Simulation summary

zinc oxide, Sn_Zn-V_Zn associate, charge +2, spin 1, about Cs symmetry, nucleus: Zn with 4 O at 1.94 to 2.02 Å, 2.02 Å from the atom with the most spin, mean of 2 alike; HSE06; quadrupole coupling eQVzz/h of ⁶⁷Zn: 18.7 MHz; field-gradient asymmetry η: 0.10; net spin on the atom (in its Voronoi cell): 0.007 electrons; net s spin on the atom (in its PAW sphere): -0.004 electrons; net p spin on the atom (in its PAW sphere): -0.006 electrons; net d spin on the atom (in its PAW sphere): 0.017 electrons
alpha-quartz SiO2 (P3221), N on O's site next to interstitial H, charge -1, spin 1/2, about C1 symmetry, nucleus: H with 1 N at 1.08 Å, part of the defect and with the most spin; r2SCAN on HSE06 geometries (remark: this charge is never the stable one); isotropic ¹H hyperfine coupling a: 29.2 MHz; axial ¹H hyperfine coupling b (A∥ = a + 2b): 26.5 MHz; net spin on the atom (in its Voronoi cell): 0.267 electrons
Sn-substituted ZrO2 with the tetragonal P42/nmc structure and an Sn cation fraction of 3.12%, fully relaxed, single Zr31SnO64 SQS; r²SCAN (remark: not checked against measurements); shortest edge of the pseudocubic cell: 5.093 Å; middle edge of the pseudocubic cell: 5.093 Å; longest edge of the pseudocubic cell: 5.234 Å
N2H4 adsorbed on a bare anatase TiO2(101) slab, 0.86 intact molecules per nm²; r2SCAN+rVV10; net Bader charge on the adsorbate: 0.14 e; vacuum level shift on adsorption: -0.39 eV